Relaxed structures from a DFT study of these cases:
- C on O's site with added H near the interface of amorphous HfO2 on amorphous InGaZnO4
- C on O's site near the interface of amorphous HfO2 on amorphous InGaZnO4

They can include metastable forms and reference structures, such as a clean host or a free molecule. Learned potentials proposed many of the starting structures, and made any amorphous part.

A periodic cell (CGa20HHf40In20O159Zn20, charge +3), relaxed in r2SCAN:
261
Lattice="11 0 0 0 11 0 0 0 26.3517" pbc="T T T"
O 7.879 1.146 0.068
O 5.934 8.508 0.122
In 1.731 9.325 0.059
O 3.345 8.081 0.538
O 5.034 0.189 0.629
Ga 0.767 4.425 0.629
O 4.39 5.261 0.699
Zn 4.638 2.115 0.893
In 9.458 2.267 0.918
O 10.31 5.795 0.994
O 0.124 8.283 1.169
In 4.373 9.567 1.645
O 7.491 9.963 1.594
Zn 6.766 0.759 1.694
O 7.106 5.695 1.654
Zn 6.885 7.803 1.707
In 1.169 1.04 1.792
O 1.757 5.438 1.857
In 9.533 9.617 1.899
O 0.489 3.05 1.988
Zn 5.635 4.426 1.981
O 2.154 10.161 2.019
O 3.104 2.099 2.059
O 6.15 2.519 2.242
In 3.547 6.58 2.226
Ga 0.521 6.803 2.352
O 9.994 0.659 2.454
Ga 8.793 5.625 2.457
O 8.701 7.628 2.456
O 8.975 3.688 2.628
Zn 2.78 3.865 2.783
O 5.173 7.934 2.806
O 1.897 7.692 3.184
O 4.416 4.875 3.442
Zn 7.475 2.978 3.57
O 10.393 5.962 3.641
Zn 3.399 1.164 3.697
Ga 1.478 9.434 3.704
O 6.004 10.923 3.7
In 10.996 3.918 3.86
O 10.525 9.327 3.897
C 4.778 10.632 3.853
O 1.409 0.584 4.058
O 7.753 5.87 4.444
O 1.95 4.015 4.531
In 10.294 0.495 4.638
In 9.204 7.604 4.605
In 5.775 7.072 4.68
H 4.572 9.975 4.715
O 3.679 6.808 4.978
O 7.309 8.517 4.973
Ga 7.088 10.255 5.173
O 8.324 0.565 5.34
O 10.357 2.594 5.265
O 6.793 3.121 5.276
O 2.31 9.477 5.37
O 3.689 1.69 5.497
In 3.614 4.78 5.536
Ga 7.294 4.765 5.898
Zn 5.388 2.063 6.194
Ga 3.068 8.005 6.19
In 2.043 0.533 6.251
O 5.693 5.609 6.266
O 6.022 0.032 6.436
O 9.92 7.526 6.539
O 0.056 10.681 6.503
O 4.822 8.44 6.763
Ga 10.693 3.064 7.02
Zn 0.39 8.758 6.956
Ga 7.81 1.036 7.162
O 0.1 4.796 7.436
O 8.352 4.884 7.403
O 1.835 7.451 7.406
O 3.304 4.502 7.564
Ga 4.922 10.07 7.604
O 1.013 1.884 7.686
Ga 9.751 6.093 7.659
Zn 5.634 6.912 7.737
O 6.472 2.21 7.794
O 9.235 2.185 7.812
O 3.182 10.649 7.797
Zn 1.769 5.617 8.135
O 8.504 10.572 8.072
In 10.427 0.384 8.493
O 7.264 7.25 8.704
O 0.608 9.534 8.892
In 7.806 3.481 8.98
O 5.809 10.395 9.144
Zn 2.038 2.254 9.241
Ga 4.218 4.515 9.277
O 4.548 6.413 9.252
In 7.615 9.172 9.31
O 10.29 6.692 9.363
Ga 2.396 9.96 9.364
Zn 5.531 1.391 9.509
O 3.946 2.664 9.567
O 6.115 4.456 10.039
O 3.708 8.872 10.007
O 2.418 5.39 10.109
Ga 10.914 8.341 10.156
O 2.174 0.452 10.345
O 7.217 1.956 10.325
O 10.12 0.923 10.447
O 9.099 3.967 10.568
In 6.355 6.572 10.574
Ga 3.193 7.123 10.56
O 9.292 9.04 10.653
Ga 9.657 5.697 10.81
O 1.342 2.745 10.992
O 1.447 7.928 11.092
O 6.525 8.735 11.132
Ga 4.972 9.834 11.13
In 8.344 0.635 11.404
O 5.088 0.67 11.359
Zn 0.667 0.594 11.616
In 3.413 1.826 11.625
O 8.197 6.413 11.643
Ga 1.717 4.406 11.657
Zn 6.741 3.29 11.753
O 0.031 5.231 11.925
O 4.565 6.725 11.886
O 3.504 3.909 12.145
In 9.883 3.216 12.442
In 8.572 8.424 12.591
O 0.275 9.927 12.585
O 4.235 9.391 12.781
O 7.939 2.155 12.918
Ga 4.468 5.214 12.898
Ga 1.067 8.313 12.989
O 8.085 10.484 13.06
O 10.753 1.53 13.219
O 6.19 4.511 13.162
O 2.632 0.976 13.344
O 10.397 7.466 13.362
O 2.023 6.668 13.457
Zn 5.514 8.215 13.48
O 1.169 3.892 13.595
Zn 7.771 5.77 13.714
O 7.208 7.593 13.874
O 9.389 4.582 13.986
Zn 10.236 10.687 13.966
Hf 0.224 5.705 14.129
Zn 3.288 10.285 14.155
Hf 1.41 2.095 14.461
Hf 7.417 0.963 14.636
O 4.256 5.494 14.725
O 1.844 8.83 14.75
O 5.644 2.244 15.05
Hf 2.988 7.099 15.273
O 4.694 8.2 15.312
Hf 5.678 4.219 15.382
O 8.95 10.87 15.425
O 0.646 0.297 15.533
O 8.421 2.355 15.734
O 7.337 5.207 15.696
O 6.066 10.824 15.718
O 2.865 2.602 15.828
O 1.64 5.623 15.844
O 0.09 2.785 15.937
O 10.187 6.016 15.906
O 3.334 10.701 16.061
Hf 9.177 4.265 16.187
Hf 4.491 1.25 16.486
Hf 9.99 1.154 16.585
Hf 5.816 9.04 16.747
Hf 1.288 9.716 16.689
O 7.497 8.055 16.922
O 2.382 7.833 17.139
O 10.783 8.26 17.135
O 5.364 4.287 17.32
Hf 1.735 3.351 17.444
Hf 0.577 6.405 17.432
O 10.858 4.339 17.645
O 5.061 7.401 17.892
O 10.426 10.598 17.862
O 5.818 1.469 18.009
O 8.29 4.622 17.972
Hf 6.728 6.107 18.104
Hf 9.018 8.762 18.123
O 3.433 2.272 18.234
O 9.304 2.002 18.305
O 2.212 10.245 18.343
O 2.092 5.127 18.547
O 5.065 9.918 18.513
O 0.994 1.968 18.641
O 7.924 10.404 18.587
Hf 3.516 8.484 18.948
Hf 5.174 3.219 19.092
O 8.094 7.179 19.176
Hf 9.783 3.82 19.292
O 10.574 6.098 19.329
Hf 9.602 0.455 19.632
Hf 2.503 0.85 19.628
Hf 6.261 0.258 19.7
O 5.822 5.287 19.68
O 1.643 7.744 19.677
O 9.953 8.832 20.004
O 6.787 2.489 20.129
O 4.503 1.286 20.335
Hf 1.375 5.731 20.355
O 0.417 0.162 20.637
O 8.615 4.809 20.579
O 4.231 7.605 20.623
O 2.91 9.911 20.604
O 4.072 3.856 20.711
O 0.403 4.011 20.72
O 9.59 2.248 20.773
O 8.058 0.177 20.942
Hf 9.249 6.749 20.868
Hf 0.796 9.09 20.994
O 2.204 1.965 21.363
O 5.928 9.929 21.429
Hf 4.67 5.713 21.509
Hf 7.519 3.491 21.677
Hf 0.314 2.235 21.829
O 0.155 7.007 21.768
O 7.841 7.848 21.843
O 2.539 5.92 21.984
Hf 4.063 2.384 22.212
Hf 4.128 9.221 22.159
O 6.498 5.182 22.268
Hf 7.801 9.799 22.379
O 2.041 8.658 22.617
O 9.983 9.51 22.618
O 3.984 0.26 22.75
O 6.1 2.4 22.848
O 8.95 5.712 22.895
O 5.048 7.384 23.021
O 4.158 4.309 23.155
O 8.645 2.881 23.261
Hf 1.508 6.914 23.421
O 0.408 0.865 23.509
O 0.371 3.418 23.482
Hf 7.211 6.726 23.471
O 8.44 0.087 24.048
O 7.11 8.758 24.117
O 3.146 2.182 24.184
Hf 9.681 4.398 24.25
Hf 10.318 10.385 24.315
O 3.963 9.323 24.42
Hf 7.168 2.089 24.592
Hf 4.076 0.338 24.705
O 6.082 0.315 24.671
O 0.08 6.009 24.675
O 2.985 6.349 24.758
O 0.524 8.607 24.848
O 5.808 5.881 24.91
Hf 1.19 2.089 24.977
Hf 3.962 4.354 25.117
Hf 4.595 7.538 25.132
O 8.416 6.532 25.262
O 5.377 2.89 25.624
O 8.124 3.725 25.551
Hf 7.25 10.014 25.744
O 2.331 0.282 25.801
O 10.638 3.392 25.885
Hf 10.117 7.319 25.878
O 9.236 9.307 25.94
O 2.176 3.715 25.955
Zn 7.114 5.23 26.152
O 10.965 0.858 26.256

A periodic cell (CGa20HHf40In20O159Zn20, charge -1), relaxed in r2SCAN:
261
Lattice="11 0 0 0 11 0 0 0 26.3517" pbc="T T T"
O 7.888 1.108 0.118
O 6.075 8.388 0.062
In 1.644 9.444 0.276
O 4.393 5.721 0.407
O 5.139 0.055 0.502
O 3.369 8.318 0.633
Ga 0.85 4.268 0.651
Zn 5.118 2.012 0.889
O 10.384 5.623 0.906
In 9.67 2.025 0.966
O 0.216 7.991 1.146
O 7.669 9.786 1.53
O 7.186 5.494 1.637
Zn 6.966 7.648 1.647
O 0.512 10.541 1.683
O 1.858 5.308 1.823
O 0.651 2.778 1.929
In 9.708 9.508 1.863
In 4.585 9.697 1.988
Zn 7.23 0.619 2.068
O 3.592 2.298 2.139
In 3.612 6.644 2.103
Ga 8.971 5.472 2.25
In 1.835 1.041 2.406
Ga 0.575 6.599 2.371
O 8.777 7.477 2.382
O 6.311 2.384 2.51
O 9.138 3.604 2.562
Zn 6.157 4.279 2.729
O 9.14 0.9 2.817
Zn 2.953 3.934 2.841
O 5.306 7.797 2.776
O 1.934 7.493 3.206
C 2.972 10.408 3.24
O 4.561 5.008 3.481
O 5.876 10.926 3.454
Zn 4.718 1.559 3.622
O 10.402 5.829 3.615
In 0.071 3.669 3.826
Ga 1.579 9.178 3.809
Zn 8.181 2.478 3.931
O 10.519 9.227 3.952
H 3.506 10.625 4.176
O 0.902 1.373 4.377
O 1.952 4.167 4.491
O 7.644 5.902 4.513
In 9.11 7.522 4.54
In 10.147 0.267 4.648
In 5.717 7.03 4.689
Ga 6.791 10.317 4.899
O 7.229 8.566 4.981
O 6.806 3.142 5.147
O 3.648 6.755 5.184
O 3.777 2.063 5.346
O 9.811 3.033 5.307
O 8.182 0.529 5.36
In 3.627 4.679 5.594
O 1.903 9.231 5.67
Ga 7.3 4.727 5.894
In 1.994 0.816 6.088
Zn 5.417 2.166 6.216
O 5.912 0.086 6.363
O 5.662 5.5 6.352
Ga 2.983 7.911 6.392
O 9.893 7.527 6.502
O 10.964 10.796 6.545
O 4.724 8.471 6.867
Zn 0.349 8.807 6.877
Ga 10.497 3.163 6.993
Ga 7.715 0.954 7.146
O 8.305 4.903 7.449
Ga 4.831 10.159 7.531
O 0.933 2.048 7.607
O 3.224 4.456 7.637
O 0.005 4.82 7.588
Ga 9.688 6.151 7.67
Zn 5.611 6.912 7.701
O 1.825 7.435 7.724
O 3.102 10.834 7.673
O 6.442 2.203 7.814
O 9.14 2.171 7.84
Zn 1.697 5.571 8.191
O 8.445 10.604 8.167
In 10.385 0.458 8.475
O 7.223 7.258 8.71
O 0.535 9.595 8.877
In 7.766 3.479 8.978
O 5.712 10.427 9.102
Zn 1.985 2.359 9.166
O 4.513 6.45 9.248
Ga 2.331 10.046 9.219
Ga 4.184 4.544 9.288
In 7.528 9.185 9.305
O 10.183 6.759 9.394
Zn 5.487 1.405 9.507
O 3.911 2.687 9.588
O 6.07 4.476 10.044
O 3.594 8.945 9.963
Ga 10.865 8.394 10.132
O 2.417 5.395 10.169
O 2.119 0.512 10.258
O 7.165 1.968 10.347
O 10.096 0.989 10.449
Ga 3.129 7.169 10.491
O 9.003 4 10.617
In 6.306 6.589 10.566
O 9.234 9.098 10.67
Ga 9.606 5.725 10.822
O 1.317 2.796 10.967
O 1.375 7.913 11.085
O 6.431 8.756 11.107
Ga 4.879 9.857 11.084
In 8.324 0.635 11.382
O 5.028 0.678 11.354
Zn 0.654 0.622 11.581
In 3.359 1.854 11.576
Ga 1.698 4.437 11.687
O 8.15 6.455 11.659
Zn 6.75 3.321 11.756
O 10.988 5.246 11.926
O 4.516 6.751 11.872
O 3.472 3.904 12.213
In 9.874 3.23 12.443
In 8.549 8.455 12.602
O 0.268 9.945 12.551
O 4.165 9.397 12.749
O 7.946 2.163 12.914
Ga 4.449 5.24 12.888
Ga 1.053 8.322 12.964
O 7.99 10.497 13.035
O 10.77 1.552 13.209
O 6.174 4.538 13.151
O 2.598 0.995 13.305
O 1.995 6.678 13.447
O 10.372 7.501 13.383
Zn 5.474 8.242 13.437
O 1.138 3.918 13.601
Zn 7.743 5.796 13.727
O 7.169 7.626 13.873
O 9.371 4.603 13.987
Zn 10.307 10.711 13.97
Hf 0.198 5.732 14.142
Zn 3.27 10.317 14.14
Hf 1.428 2.124 14.468
Hf 7.418 0.958 14.618
O 4.253 5.523 14.721
O 1.833 8.852 14.727
O 5.649 2.251 15.047
Hf 2.978 7.131 15.26
O 4.686 8.228 15.291
Hf 5.657 4.228 15.391
O 8.977 10.87 15.371
O 0.675 0.317 15.504
O 8.425 2.346 15.722
O 7.331 5.195 15.684
O 6.085 10.822 15.71
O 2.885 2.628 15.827
O 1.634 5.652 15.826
O 0.083 2.791 15.922
O 10.18 6.013 15.923
O 3.34 10.742 16.032
Hf 9.187 4.253 16.194
Hf 4.528 1.257 16.51
Hf 10 1.152 16.563
Hf 5.845 9.019 16.739
Hf 1.303 9.734 16.703
O 7.523 8.029 16.901
O 2.401 7.851 17.122
O 10.807 8.254 17.11
O 5.364 4.256 17.318
Hf 1.775 3.355 17.471
Hf 0.6 6.409 17.451
O 10.891 4.332 17.644
O 10.495 10.596 17.795
O 5.093 7.386 17.867
O 5.865 1.461 18.012
O 8.307 4.593 17.954
Hf 6.757 6.093 18.119
Hf 9.042 8.739 18.116
O 3.476 2.265 18.242
O 9.332 1.965 18.286
O 2.261 10.261 18.324
O 2.12 5.141 18.543
O 5.109 9.906 18.48
O 7.965 10.389 18.522
O 1.032 1.977 18.637
Hf 3.549 8.489 18.978
Hf 5.226 3.202 19.138
O 8.124 7.168 19.176
Hf 9.843 3.758 19.297
O 10.591 6.124 19.307
Hf 9.685 0.397 19.626
Hf 6.322 0.237 19.715
Hf 2.568 0.831 19.665
O 5.851 5.279 19.668
O 1.662 7.762 19.655
O 9.985 8.943 19.939
O 6.852 2.491 20.148
O 4.572 1.258 20.341
Hf 1.394 5.76 20.371
O 8.648 4.757 20.525
O 0.537 0.149 20.573
O 4.265 7.574 20.609
O 3.009 9.909 20.579
O 9.722 2.177 20.729
O 0.435 4.029 20.704
O 4.168 3.817 20.762
O 8.111 0.165 20.889
Hf 9.264 6.67 20.901
Hf 0.803 9.111 21.013
O 2.286 1.985 21.358
O 5.994 9.904 21.392
Hf 4.69 5.711 21.567
Hf 7.547 3.519 21.725
O 0.168 7.019 21.732
O 7.912 7.819 21.831
Hf 0.396 2.218 21.864
O 2.559 5.934 21.973
Hf 4.2 9.2 22.215
Hf 4.144 2.319 22.299
O 6.532 5.189 22.256
Hf 7.903 9.77 22.366
O 10.057 9.551 22.516
O 2.085 8.685 22.575
O 4.061 0.206 22.794
O 8.968 5.64 22.837
O 6.184 2.406 22.872
O 5.104 7.364 23.026
O 8.769 2.843 23.192
O 4.17 4.284 23.174
O 0.623 0.783 23.392
O 0.436 3.379 23.493
Hf 7.25 6.728 23.537
Hf 1.54 6.967 23.451
O 8.499 0.11 23.994
O 7.225 8.779 24.073
O 3.295 2.108 24.242
Hf 9.715 4.393 24.288
Hf 10.393 10.4 24.332
O 4.012 9.239 24.428
O 6.124 0.334 24.628
Hf 7.351 1.989 24.567
O 0.106 6.006 24.588
O 2.969 6.336 24.673
Hf 4.112 0.211 24.822
O 5.877 5.858 24.84
O 0.606 8.62 24.868
Hf 1.222 2.005 24.985
Hf 3.994 4.353 25.136
O 8.492 6.415 25.234
Hf 4.589 7.445 25.306
O 8.173 3.69 25.449
O 5.559 3.097 25.719
O 10.727 0.814 25.797
Hf 10.172 7.283 25.843
Hf 7.255 10.002 25.791
O 2.344 0.333 25.914
O 10.693 3.318 25.891
O 2.242 3.663 25.923
O 9.285 9.23 25.857
Zn 6.869 4.9 26.188

A periodic cell (CGa20HHf40In20O159Zn20, charge -1), relaxed in r2SCAN:
261
Lattice="11 0 0 0 11 0 0 0 26.3517" pbc="T T T"
O 7.898 1.09 0.104
O 6.088 8.358 0.057
In 1.686 9.386 0.244
O 4.404 5.694 0.408
O 5.202 0.027 0.464
O 3.405 8.28 0.629
Ga 0.865 4.248 0.654
Zn 5.205 1.988 0.903
O 10.394 5.567 0.894
In 9.664 2.022 0.958
O 0.22 7.953 1.122
O 7.678 9.751 1.506
Zn 7.006 7.588 1.615
O 7.2 5.418 1.669
O 1.875 5.293 1.837
O 0.684 2.755 1.921
In 9.727 9.517 1.856
In 4.672 9.652 1.945
O 0.708 10.345 1.868
Zn 7.292 0.589 2.086
O 3.635 2.302 2.085
In 3.638 6.622 2.122
Ga 8.993 5.423 2.252
O 8.808 7.431 2.344
In 1.904 1.042 2.38
Ga 0.594 6.589 2.369
O 6.358 2.328 2.537
O 9.158 3.537 2.589
O 9.247 0.753 2.713
Zn 2.989 3.905 2.842
Zn 6.183 4.218 2.824
O 5.359 7.761 2.751
O 1.941 7.548 3.158
C 3.135 10.449 3.242
O 5.953 10.871 3.433
O 4.565 4.988 3.488
Zn 4.631 1.374 3.586
O 10.429 5.791 3.603
Ga 1.597 9.283 3.627
In 0.115 3.632 3.827
O 10.47 9.211 3.945
Zn 8.176 2.487 3.995
H 3.634 10.493 4.218
O 0.915 1.346 4.336
O 1.995 4.143 4.5
O 7.668 5.931 4.518
In 9.147 7.518 4.514
In 10.157 0.25 4.624
In 5.773 7.109 4.694
Ga 6.846 10.34 4.904
O 7.296 8.598 5.002
O 6.759 3.237 5.125
O 3.677 6.846 5.082
O 8.189 0.647 5.301
O 3.773 1.916 5.329
O 9.833 3.034 5.305
In 3.647 4.793 5.565
O 1.893 9.342 5.557
Ga 7.292 4.79 5.914
In 2.01 0.753 6.047
Zn 5.396 2.204 6.175
O 5.662 5.595 6.341
Ga 2.98 8.014 6.265
O 5.969 0.106 6.366
O 9.914 7.52 6.483
O 10.936 10.789 6.528
O 4.724 8.523 6.809
Zn 0.36 8.819 6.814
Ga 10.523 3.157 6.991
Ga 7.713 0.996 7.13
O 8.313 4.931 7.455
Ga 4.849 10.196 7.514
O 0.94 2.021 7.589
O 3.258 4.505 7.598
O 0.034 4.818 7.581
O 1.83 7.468 7.582
Ga 9.723 6.151 7.652
Zn 5.573 6.984 7.708
O 3.108 10.821 7.673
O 9.144 2.192 7.838
O 6.434 2.251 7.782
Zn 1.727 5.622 8.138
O 8.44 10.622 8.124
In 10.384 0.456 8.457
O 7.2 7.296 8.703
O 0.548 9.594 8.861
In 7.768 3.499 8.97
Zn 1.98 2.349 9.149
O 5.713 10.452 9.096
Ga 2.34 10.049 9.217
Ga 4.186 4.566 9.27
O 4.508 6.474 9.252
In 7.532 9.216 9.293
O 10.195 6.763 9.383
Zn 5.481 1.434 9.488
O 3.902 2.709 9.566
O 6.069 4.496 10.036
O 3.6 8.953 9.973
O 2.41 5.419 10.141
Ga 10.869 8.403 10.115
O 2.12 0.518 10.256
O 7.163 1.982 10.329
O 10.094 0.984 10.433
Ga 3.136 7.181 10.511
O 9 4.01 10.619
In 6.31 6.612 10.557
O 9.239 9.106 10.653
Ga 9.609 5.734 10.812
O 1.315 2.807 10.95
O 1.375 7.922 11.08
O 6.44 8.783 11.103
Ga 4.885 9.879 11.083
O 5.024 0.704 11.341
In 8.321 0.654 11.375
Zn 0.649 0.621 11.57
In 3.35 1.871 11.566
O 8.153 6.468 11.647
Zn 6.755 3.337 11.744
Ga 1.694 4.452 11.659
O 10.99 5.257 11.919
O 4.524 6.765 11.878
O 3.466 3.927 12.19
In 9.878 3.24 12.443
O 0.266 9.95 12.549
In 8.553 8.465 12.588
O 4.18 9.419 12.752
O 7.943 2.174 12.907
Ga 4.452 5.247 12.886
Ga 1.05 8.327 12.962
O 8 10.509 13.027
O 6.176 4.544 13.149
O 10.768 1.554 13.198
O 2.6 1.009 13.3
O 1.998 6.684 13.44
O 10.372 7.506 13.382
Zn 5.482 8.257 13.439
O 1.132 3.919 13.593
Zn 7.745 5.806 13.729
O 7.178 7.636 13.866
O 9.37 4.611 13.984
Zn 10.301 10.716 13.965
Hf 0.202 5.736 14.138
Zn 3.267 10.329 14.137
Hf 1.423 2.128 14.464
Hf 7.417 0.961 14.614
O 4.253 5.521 14.719
O 1.838 8.855 14.724
O 5.649 2.25 15.043
Hf 2.982 7.135 15.255
O 4.693 8.226 15.291
Hf 5.66 4.228 15.389
O 8.973 10.868 15.369
O 0.673 0.316 15.502
O 8.422 2.345 15.72
O 7.332 5.198 15.687
O 6.088 10.821 15.71
O 2.88 2.625 15.828
O 1.637 5.657 15.819
O 0.076 2.786 15.919
O 10.185 6.011 15.923
O 3.34 10.743 16.033
Hf 9.192 4.251 16.192
Hf 4.531 1.256 16.509
Hf 9.997 1.146 16.563
Hf 5.852 9.015 16.742
Hf 1.308 9.734 16.703
O 7.531 8.027 16.903
O 2.408 7.85 17.12
O 10.814 8.249 17.114
O 5.366 4.24 17.316
Hf 1.778 3.344 17.476
Hf 0.608 6.405 17.45
O 10.898 4.327 17.642
O 10.499 10.592 17.797
O 5.101 7.378 17.866
O 5.866 1.448 18.013
O 8.314 4.586 17.954
Hf 6.764 6.085 18.119
Hf 9.049 8.732 18.121
O 3.478 2.255 18.245
O 9.336 1.959 18.29
O 2.266 10.255 18.327
O 2.128 5.132 18.541
O 5.117 9.895 18.485
O 7.972 10.383 18.529
O 1.034 1.971 18.647
Hf 3.556 8.479 18.982
Hf 5.232 3.19 19.138
O 8.131 7.158 19.177
Hf 9.853 3.75 19.297
O 10.598 6.112 19.308
Hf 9.693 0.392 19.631
Hf 6.33 0.226 19.722
Hf 2.571 0.82 19.671
O 5.856 5.265 19.665
O 1.669 7.751 19.656
O 9.992 8.933 19.945
O 6.859 2.475 20.145
O 4.575 1.245 20.345
Hf 1.403 5.749 20.371
O 8.654 4.746 20.524
O 0.541 0.137 20.585
O 4.274 7.561 20.612
O 3.016 9.896 20.582
O 9.727 2.172 20.736
O 0.444 4.018 20.71
O 4.175 3.801 20.765
O 8.123 0.153 20.898
Hf 9.272 6.655 20.903
Hf 0.808 9.097 21.021
O 2.288 1.969 21.371
O 6.006 9.889 21.397
Hf 4.698 5.694 21.568
Hf 7.558 3.501 21.723
O 0.176 7.001 21.734
O 7.923 7.804 21.834
Hf 0.4 2.213 21.878
O 2.569 5.917 21.972
Hf 4.209 9.185 22.219
Hf 4.15 2.303 22.303
O 6.541 5.172 22.253
Hf 7.916 9.754 22.372
O 10.078 9.527 22.53
O 2.096 8.663 22.576
O 4.066 0.188 22.797
O 8.977 5.619 22.843
O 6.19 2.395 22.864
O 5.116 7.345 23.032
O 8.773 2.829 23.198
O 4.175 4.262 23.18
O 0.615 0.778 23.426
O 0.45 3.366 23.504
Hf 7.26 6.706 23.541
Hf 1.548 6.944 23.453
O 8.526 0.096 24.002
O 7.245 8.758 24.075
O 3.3 2.08 24.256
Hf 9.728 4.371 24.296
O 4.021 9.22 24.435
Hf 10.401 10.373 24.351
O 6.146 0.31 24.586
Hf 7.352 1.98 24.567
O 0.112 5.983 24.59
O 2.977 6.312 24.673
Hf 4.139 0.192 24.827
O 5.89 5.825 24.843
O 0.621 8.59 24.863
Hf 1.246 1.966 25.012
Hf 4.01 4.328 25.145
O 8.489 6.387 25.245
Hf 4.601 7.414 25.306
O 8.197 3.666 25.471
O 5.584 3.062 25.703
Hf 10.171 7.255 25.846
Hf 7.261 9.99 25.788
O 10.802 0.717 25.895
O 10.711 3.26 25.888
O 2.249 3.652 25.918
O 9.303 9.211 25.861
O 2.387 0.306 25.961
Zn 6.877 4.872 26.207
